We ran r²SCAN+rVV10 on a surface Ga atom (bonded to O and 3 N; 1.8 Å below the surface's top heavy atom; one of 12 alike) of (0001) face of GaN with three quarters of its outermost gallium atoms bound to OH and the remainder to H$_2$O (remark: the slab has an unscreened polarization field; the surface is metastable, as it has a lower form) and found that its Ga-O bond distance is 1.85 Å, its minimum bond distance r$_{min}$(Ga–N) is 1.94 Å and its d$_{max}$(Ga–N) is 1.95 Å.
When an O atom (bonded to 1 In, 1 Ga and 1 Zn; 3.73 Å from the defect) at an O vacancy holding one H (charge +1; as H on metal; the missing O was bonded to 2 Ga and 1 Zn; nearest metals Ga at 1.9 Å, Zn at 2.7 Å, Ga at 3.1 Å, Zn at 3.2 Å and Ga at 3.3 Å) in reduced-density amorphous InGaZnO$_4$ (ρ = 5.24 g cm⁻³) is calculated with LAK on r²SCAN geometries (remark: such values missed their lab check; a learned potential made the glass), the C_Q(¹⁷O) is 4.77 MHz.